Calculated properties

crystal, symmetry, system, functional, remark, result
the gas-phase dissociative electron attachment e⁻ + c-C3F6O → C2F3O (SMILES F[C]1OC1(F)F) + CF3⁻, -, parent molecule: hexafluoropropylene oxide, B2GP-PLYP-D3(BJ)//ωB97X-D3(BJ), not checked against measurements, thermodynamic threshold energy at 0 K 2.42 eV
"Ti-substituted Al3Ti(110) (Al-terminated, one Al → Ti, site depth 5.4 Å)", -, -, rev-vdW-DF2, -, h_Ti above the clean-surface top atomic plane -5.33 angstrom; off-centre displacement of the titanium atom 0.03 angstrom; r(Ti–nearest Al) 2.72 angstrom; Ti–Ti separation to the closest titanium atom 2.85 angstrom; q_Bader(Ti) 0.69 e; maximum displacement of the host atoms 0.05 angstrom
zinc-blende AlP, F-43m, "N on P's site, neutral", DFT (PBEsol), -, separation between the nitrogen atom and each of its 4 nearest aluminum atoms 2.01 angstrom; force constant k of the N–Al stretch (4 nearest Al atoms) 3.7 eV/Å²
otherwise hydrogen-covered (110) surface of silicon, -, "reaction SiCl3* + H* → SiCl2* + HCl(g) (elimination from an adsorbed fragment; the group's Cl leaves with the other site's H, and its Si atom bonds to that site) at two bonded surface atoms (Si-SiCl3 and Si-H), 1.25 nm² cell", r²SCAN+rVV10, not checked against measurements, barrier height ΔE‡ 2.99 eV; reverse barrier height measured from the adsorbed product state 0.69 eV
splitting of chemisorbed CH3C(CH2)C(CH2)CH2 into adsorbed CH2C(CH2)C(CH2)CH2 and a hydrogen adatom on Al-terminated RuAl(100), -, -, optB88-vdW//rev-vdW-DF2, "the same calculation in rev-vdW-DF2 missed its lab check; the barrier may be too low, as DFT didn't follow the whole path", activation barrier relative to the adsorbed reactant 0.94 eV
TiSnSb, "Fddd, orthorhombic", "r2SCAN structure, axes a < b < c", DFT (PBEsol), -, G/A (ballistic) across (001) 0.282 ×10¹⁵ S/m²; G/A (ballistic) across (100) 0.373 ×10¹⁵ S/m²; G/A (ballistic) across (010) 0.388 ×10¹⁵ S/m²; G/A (ballistic) across (110) 0.382 ×10¹⁵ S/m²; G/A (ballistic) across (101) 0.368 ×10¹⁵ S/m²; G/A (ballistic) across (011) 0.377 ×10¹⁵ S/m²
bcc Mo Σ11 (332)[1-10] symmetric tilt grain boundary containing Sn, -, one solute atom per 0.93 nm², DFT (r2SCAN), only its sign was checked against measurements, "change in ideal work of separation per segregant atom, Rice-Wang thermodynamic model, segregant remaining at its as-fractured site (negative if embrittling) -1.33 eV; solute-induced change in work of separation, without solute migration to a more stable surface site -0.23 J m-2"
organosilicate glass (SiCOH) with CH3/Si = 2/3 (Si27C18O45H54 model), -, "reaction Si-CH3 + H2O → Si-OH + CH4 of one molecule with one Si-CH3 bond, at one 1.83 Å bond picked as typical, with the attacked Si bonded to 3 O and 1 C, and the leaving C to 3 H and 1 Si at angles of 108°, 111° and 113° to the bond", transition-state theory on r²SCAN+rVV10, not checked against measurements; the glass is a bond-switching model; no tunnelling or back reaction, log10(A/s⁻¹) at 900 °C (ZPE term included in A) 12.2
amorphous Si3N4, -, "reaction Si-N + NH3 → Si-NH2 + H-N of one molecule with one Si-N bond, at one 1.74 Å bond picked as typical, with the attacked Si bonded to 4 N, and the leaving N to 3 Si at angles of 109° and 130° to the bond", transition-state theory on r²SCAN+rVV10, not checked against measurements; a learned potential made the glass; other bonds change too; the attacked bond doesn't fully break; a higher saddle may lie on the way; no tunnelling or back reaction, "log10 of the rate in s⁻¹, normalized per bond, at the equilibrium gas loading for 1 bar and 400 °C -16.2; log10 of the rate in s⁻¹, normalized per bond, at the equilibrium gas loading for 1 bar and 900 °C -7.3"
amorphous SiO2 surface with an OH density of 4.1 nm⁻², -, "reaction O-SiMe2(NMe2)* + H2O → O-SiMe2(OH)* + HNMe2 (co-reactant's ligand exchange; following O-H* + SiMe2(NMe2)2 → O-SiMe2(NMe2)* + HNMe2; the grafted Si is bonded to one O of the surface), 1.45 nm² cell", r²SCAN+rVV10, one patch of a glass that a learned potential made; the saddle covers only a later part of the step, zero-point energy correction to the activation energy from the adsorbed state 0.07 eV; ΔZPE of the transition state relative to the separated reactants 0.19 eV
Rh(111) under a methylated silica monolayer that faces it with 2 methyl groups and 2 hydroxyl groups per Si8O12 cell, -, a model of a low-k dielectric, RPBE+D4, not checked against measurements; an idealized interface; its dispersion energy is unsure, interfacial adhesion energy 0.378 J m-2
reaction Mo(SiH3)F5(g) + e⁻ → MoF5(g) + SiH3⁺(g) + 2e⁻, -, -, PBE0-D3(BJ)//ωB97X-D3(BJ), not checked against measurements, thermodynamic threshold energy at 0 K 9.12 eV
"(111) facet of In2O3 in the bixbyite structure, hydroxylated to 3.4 bridging OH per nm²", -, "C atom (in C2H5S; bonded to 3 H and C) of the adsorbed product of the step OH* + EtSH → SEt* + H2O, coverage 0.56 per nm²", r²SCAN ΔSCF on r²SCAN+rVV10 geometries, not checked against measurements; the product may have lower forms, C 1s binding energy shift relative to C bonded to 3 H and C in gas-phase ethanethiol -1.72 eV; initial-state part of the C 1s shift (relative to C bonded to 3 H and C in gaseous EtSH) -0.55 eV; final-state (screening) part of the C 1s shift (relative to C bonded to 3 H and C in gaseous EtSH) -1.17 eV
H_i near the a-HfO2/a-In3GaZn2O8 interface, -, "0.6 Å into the amorphous HfO2 from interface 1, bonded to 1 O at charge +1, bonded to 2 Hf + 1 Zn at charge -1", DFT (r2SCAN), one site in one model; shallow levels aren't counted, charge state stable throughout the band gap of amorphous In3GaZn2O8 1 e
hydrogen interstitial (H_i) in a-In-Ga-Zn-O with In:Ga:Zn = 1:1:2, -, "162-atom sample no. 2, Fermi level at the conduction band minimum, against ½H2", HISS, a learned potential made the glass; not checked against measurements; includes a lasting rearrangement of the glass, "formation energy at the energetically preferred site for a hydroxyl beside a pair of trapped electrons, net charge -1 -0.88 eV"
Sn(NMe2)4 adsorbed on bare W(110), -, "coverage 0.88 per nm², intact", rev-vdW-DF2, "at best metastable, as a reacted form is lower in r2SCAN+rVV10", shortest bond from adsorbate N to surface W 2.23 angstrom
"hydroxylated monoclinic HfO2(-111), with 2.3 terminal OH and 2.3 bridging OH per nm²", -, "C atom (bonded to 3 H and N; one of 4 alike) of intact adsorbed SiMe2(NMe2)2, coverage 0.76 per nm²", HSE06 ΔSCF on r²SCAN+rVV10 geometries, not checked against measurements, C 1s BE shift referenced to C attached to 3 H and one N in BDMADMS vapor -0.49 eV
the gas-phase reaction AsH2(NiPr2) → AsH3 + iPrN=CMe2, -, -, transition-state theory on r²SCAN-D4//PBE0-D3(BJ), not checked against measurements, log10 of the high-pressure-limit unimolecular rate constant k∞ in s⁻¹ at 200 °C -10.6; log10 of the high-pressure-limit unimolecular rate constant k∞ in s⁻¹ at 300 °C -6.4; log10 of the high-pressure-limit unimolecular rate constant k∞ in s⁻¹ at 400 °C -3.4
"In-Ga-Zn oxide (amorphous, 1:2:1 metal atomic ratio)", -, "O atom (bonded to 1 In, 2 Ga and 1 Zn at 1.85 to 2.44 Å), defect-free, quenched sample 1", DFT (r2SCAN), "such values missed their lab check; a learned potential made the glass; the sign means little, as η is near 1", oxygen-17 quadrupolar coupling C_Q -3.27 MHz; electric field gradient asymmetry parameter 0.95
third intermediate in the aqueous cleavage of the Si-Ge bond of Si(OSiH3)(GeH3)2-GeH3 (a cluster model of SiGe under its native oxide) by HF2⁻, -, "3 further explicit waters, etchant at 1 mol/L, associative path; at this point: with the bond broken and a new group on the center", B3LYP-D4/C-PCM, -, Si-Ge bond distance (bond to the leaving group) 5.162 angstrom
polar orthorhombic (Pca21) ZrO2 with Se on 1.56% of the anion sites, -, "stress-free, Zr32O63Se cell", DFT (r2SCAN), not checked against measurements, mean high-frequency relative permittivity 5.19
cluster of 5 Ir atoms on a MoS2 monolayer, -, unreacted with the surface, DFT (PBEsol), the same calculation in r2SCAN+rVV10 missed its lab check; the program warned about an electronic state; the flat form isn't level, energy of the heaped or upright form less the flat-lying form -1.26 eV
non-crystalline In-Ga oxide of metal composition In:Ga = 3:1, -, "O atom (bonded to 4 In; 2.91 Å from the defect) at an O vacancy holding two H (charge +2; as one H on metal and a hydroxyl; the missing O was bonded to 2 In and 2 Ga; nearest metals Ga at 2.0 Å, In at 2.2 Å, Ga at 2.2 Å, In at 2.7 Å and Ga at 3.4 Å)", DFT (r2SCAN), such values missed their lab check; a learned potential made the glass, oxygen-17 quadrupolar coupling C_Q 1.22 MHz; electric field gradient asymmetry parameter 0.87
wurtzite AlN, P63mc, "Pt on Al's site, neutral, 3 unpaired electrons, 1e20 defects/cm³", r²SCAN + T-matrix and Boltzmann transport, this method missed its lab check; leaves out scattering by the defect's spin or reorientation, 300 K lattice thermal conductivity k⊥c 119 W/(m K); lattice contribution to the thermal conductivity in the c direction at 300 K 128 W/(m K)
wurtzite-type Al0.75Sc0.25N with magnesium substituted on 4.17% and hafnium on 4.17% of the cation sites, -, "stress-free, one quasi-random Al32Sc12Hf2Mg2N48 cell", DFT-LDA, the same calculation in r2SCAN+rVV10 missed its lab check, thickness-mode electromechanical coupling coefficient kt² 23.0 %
pair of neutral H and V atoms in vacuum, -, "lowest electronic state found, classical scattering by the repulsive part of the potential, by centre-of-mass energy", scalar-relativistic ωB97M-V, not checked against measurements, σMT(E = 100 eV) 0.783 Å²; σMT(E = 300 eV) 0.354 Å²; σMT(E = 1000 eV) 0.113 Å²; σMT(E = 3000 eV) 0.0309 Å²
an O vacancy near the interface of amorphous SiO2 on amorphous InGaZnO4 (model 2), -, "0.5 Å into the amorphous InGaZnO4 from interface 2, total charge +1, reaction: H in the O vacancy → the vacancy + H on a nearby anion", r²SCAN + transition-state theory with a kT/h prefactor, one path at one site in one model; may include a change elsewhere in the stack; not checked against measurements, "lg(kf/s⁻¹), ZPE-corrected, at 125 °C 0.6; lg(kf/s⁻¹), ZPE-corrected, at 400 °C 5.8; zero-point-corrected log10 of the reverse reaction rate in s⁻¹ at 125 °C 10.3; zero-point-corrected log10 of the reverse reaction rate in s⁻¹ at 400 °C 11.6"
electron-impact ion-pair formation from gas-phase MoOCl2 giving MoOCl⁺ and Cl⁻, -, -, B2GP-PLYP-D3(BJ)//ωB97X-D3(BJ), not checked against measurements, thermodynamic threshold energy at 0 K 9.14 eV
parallel bilayer of MoSe2 on WSe2 midway between AbA BcB and AbA CaC stacking, -, "sites lettered from the bottom, anions in capitals, strained to a common lattice, doped by two symmetric gates, carriers at 300 K, atoms held fixed", rev-vdW-DF2 with spin-orbit coupling, not checked against measurements, relative electronic free energy at an electron concentration of 3×10¹³ cm⁻² (AbA BcB stacking as reference) 17.27 meV per unit cell
amorphous InGaZnO4, -, "Zn atom (bonded to 4 O; 3.65 Å from the defect) at an O vacancy holding one H (charge +1; as H on metal; the missing O was bonded to 1 Ga and 2 Zn; nearest metals Zn at 1.9 Å, Zn at 2.1 Å, Ga at 2.1 Å, Zn at 2.8 Å and In at 3.3 Å)", DFT (r2SCAN), "not checked against measurements; a learned potential made the glass; includes a lasting rearrangement of the glass; without the cell's charged background, about 0.2 eV higher per unit of positive charge; with the core hole its sign may differ", "Zn 1s binding energy shift in the initial-state approximation, relative to the Zn mean in the pristine film 0.23 eV; initial-state Zn 1s core-level binding energy shift relative to the same atom in the defect-free structure -0.03 eV"
"octafluorocyclobutane adsorbed on Si0.5Ge0.5(100)-(2×1), with one H on each dimer atom", -, "coverage 0.82 per nm², intact", RPBE-D3//r²SCAN+rVV10, not checked against measurements; one random arrangement of the alloy, "adsorption energy, negative when adsorption is favourable -0.17 eV"
oxidative-addition channel of the gas-phase Ir(acac)(CO)2 + HI reaction leading to IrH(acac)I(CO)2, -, acac: acetylacetonate, ωB97M-V//ωB97X-D3(BJ), this method missed its lab check on transition metals' reaction enthalpies; the path may end in a higher isomer of the product, enthalpy of reaction at 298 K -79.8 kJ mol⁻¹; ΔGr at 1 bar and 100 °C -22.2 kJ mol⁻¹; ΔGr at 1 bar and 200 °C -6.1 kJ mol⁻¹; ΔGr at 1 bar and 300 °C 10.1 kJ mol⁻¹; ΔGr at 1 bar and 400 °C 26.2 kJ mol⁻¹